DFT results

Crystal	System	Theory	Result
[Ga(NH2OH)(OH)(H2O)4]²⁺ dissolved in water	octahedral, singlet, ligand bound by 1 O on N, protonated at amine N; ligand, in any protonation state: hydroxylamine	ωB97M-V/SMD//B3LYP-D4 with no outer waters	Wiberg bond order from Ga to the ligand's O on N 0.50; Wiberg bond order from Ga to hydroxide 0.62; lowest Wiberg bond order from Ga to water 0.35; highest Wiberg bond order from Ga to water 0.36
[Ga(NH2OH)2(H2O)4]³⁺(aq)	octahedral, singlet, ligand bound by 2 O on N, protonated at amine N ×2; ligand, in any protonation state: hydroxylamine	ωB97M-V/SMD//B3LYP-D4 with no outer waters	Wiberg bond order from Ga to the ligand's O on N 0.52; lowest Wiberg bond order from Ga to water 0.36; highest Wiberg bond order from Ga to water 0.38